Within r²SCAN, MnPb2O4 (space group P-421c) is found to have a cohesive energy of 4.50 eV per atom. Within r²SCAN, chlorargyrite (silver chloride) is found to have a cohesive energy of 2.73 eV per atom. As measured, it has a cohesive energy of 127 kcal/mol. Sn2LiAs2 (space group R-3m) was studied in r²SCAN, where its cohesive energy equals 3.06 eV per atom. CsYTe3O8 (space group R-3) was studied in r²SCAN+rVV10, where its cohesive energy equals 4.60 eV per atom. Within r²SCAN+rVV10, tantalum pentachloride (space group C2/m) is found to have a cohesive energy of 4.14 eV per atom. dithallium tritelluride (space group Cc) was studied in r²SCAN, where its cohesive energy equals 2.40 eV per atom. Ag2NbS8P2 (space group Pnma) was studied in r²SCAN, where its cohesive energy equals 3.75 eV per atom. Within r²SCAN+rVV10, CoLaGe3 (space group I4mm) is found to have a cohesive energy of 4.88 eV per atom. Within r²SCAN, α-cadmium sulfate is found to have a cohesive energy of 4.10 eV per atom. B20 FeGe (space group P213) was studied in r²SCAN+rVV10, where its cohesive energy equals 4.41 eV per atom. magnesium aluminate spinel (space group Fd-3m) (on the r2SCAN structure) was studied in diffusion Monte Carlo, where its cohesive energy equals 6.11 eV per atom. In the lab, it shows a cohesive energy of 6.101 eV per atom. lithium fluoride (space group Fm-3m) (on the r2SCAN structure) was studied in AFQMC, where its cohesive energy equals 4.45 eV per atom. When LiF (Fm-3m) is measured, the cohesive energy is 849 kJ/mol (enthalpy of atomization). Within r²SCAN, Ag5CsTe3 (space group P42/mnm) is found to have a cohesive energy of 2.79 eV per atom. defect chalcopyrite mercury indium selenide was studied in r²SCAN+rVV10, where its cohesive energy equals 2.98 eV per atom. Re3B (space group Cmcm) was studied in r²SCAN+rVV10, where its cohesive energy equals 7.80 eV per atom. NbN (space group Fm-3m) (on the r2SCAN structure) was studied in RPA, where its cohesive energy equals 6.92 eV per atom. Measurements on it find a cohesive energy of 7.49 eV per atom (NaCl type). marcasite FeTe2 (space group Pnnm) was studied in r²SCAN, where its cohesive energy equals 3.13 eV per atom. As measured, FeTe2 (Pnnm) has a cohesive energy of 3.02 eV per atom (atomization enthalpy at 298 K, from formation enthalpy). Ta2Rb3AsS11 (space group Cc) was studied in r²SCAN, where its cohesive energy equals 4.12 eV per atom. Within r²SCAN, fcc gold is found to have a cohesive energy of 3.39 eV per atom. In the lab, Au (Fm-3m) shows a cohesive energy of 3.81 eV per atom (fcc). rock salt rubidium hydride was studied in r²SCAN+rVV10, where its cohesive energy equals 1.86 eV per atom. When RbH (Fm-3m) is measured, the cohesive energy is 82.8 kcal/mol (298 K). Within r²SCAN, rock salt nickel oxide is found to have a cohesive energy of 4.91 eV per atom. In the lab, it shows a cohesive energy of 4.8 eV per atom. KIO4 (space group I41/a) was studied in r²SCAN+rVV10, where its cohesive energy equals 3.10 eV per atom. Within r²SCAN+rVV10, Th3Si2 (space group P4/mbm) is found to have a cohesive energy of 6.43 eV per atom. Within RPA, mercuric sulfate (space group Pmn21) (on the r2SCAN structure) is found to have a cohesive energy of 3.28 eV per atom. Within r²SCAN, Heusler SnCuRh2 (space group Fm-3m) is found to have a cohesive energy of 4.85 eV per atom. 1T-titanium ditelluride was studied in r²SCAN, where its cohesive energy equals 3.89 eV per atom. In experiments on it, the cohesive energy is 3.84 eV per atom (heats of formation). Within r²SCAN+rVV10, La3Si2 (space group P4/mbm) is found to have a cohesive energy of 5.18 eV per atom. copper iron selenide (space group P-42m) was studied in r²SCAN+rVV10, where its cohesive energy equals 3.98 eV per atom. Within r²SCAN, Ti5Ge3 (space group P63/mcm) is found to have a cohesive energy of 5.12 eV per atom. Within r²SCAN, huntite-type YAB is found to have a cohesive energy of 6.75 eV per atom. orthorhombic Ba2SiO4 (space group Pnma) (on the r2SCAN structure) was studied in RPA, where its cohesive energy equals 5.86 eV per atom. Within r²SCAN, delafossite silver indium oxide is found to have a cohesive energy of 3.97 eV per atom.